Calculated properties

crystal & symmetry & case & measured & method & result \\
\hline
manganese monotelluride (MnTe) & #194 & (0001) biaxial strain, ε = +2% & unstrained MnTe (NiAs type, P63/mmc): ordered moment = 5 μB (for Mn) & DFT-LDA & electronic density of states near the Fermi level (within about 0.2 eV) 0.582 states/eV per atom; average vF 2.731 10⁵ m/s; largest local spin magnetic moment μ_spin 3.563 μB; strain energy per atom 4.709 meV/atom; mean in-plane stress σ∥ (positive = tensile) 1.717 GPa \\
PtNb₂S₄Se₂ & #12 & +2.4% (010) biaxial strain, out-of-plane dimension fixed & - & HSE06+D3(BJ) & calculated Eg 0.00 eV \\
KBeP & #194 & - & - & GGA-PBEsol & enthalpy of formation -0.43 eV/atom \\
ZrTi₂Pt₂NiGe₃ & #44 & - & - & PET-OMat-S+D3(BJ) (machine-learned potential) & energy relative to the Cm ordering -4.318 meV/atom \\